wurtzite-structure AlN containing 25 at.% strontium and 25 at.% titanium relative to total cations, no applied stress, one SQS realization with cell contents Al24Sr12Ti12N48 / DFT-r2SCAN / static dielectric constant perpendicular to c at fixed strain: 12.20 / static dielectric tensor component ε33 at fixed strain: 14.64